Computed values

With r2SCAN meta-GGA, we obtain for NiPd₂O₄ (space group Fd3̄m, No. 227) an average volume per atom of 11.2 Å³ per atom.